Calculated properties

Within linear response in PBEsol, ZnAu2Zr (space group P4/mmm) is found to have an electron-phonon coupling λ of 0.53.